DFT results

Crystal  System  Method  Remark  Stable charge with the Fermi level at the VBM of GaN [e]  Stable charge with the Fermi level at the CBM of GaN [e]
Ga dangling bond back-bonded to three N atoms near the Si3N4/GaN(1-100) interface  0.6 Å into the GaN from interface 1  HISS  one site in one model; shallow levels aren't counted  1  0.00
near-interface V_N, SiO2 on the polar faces of GaN  0.7 Å into the GaN from interface 2, the N face, (000-1), of GaN against SiO2, at a site bonded to 3 Ga + 1 Si  HISS  one site in one model; shallow levels aren't counted; the defect moves or rebonds away from this site; includes a wider rearrangement of the stack  3  1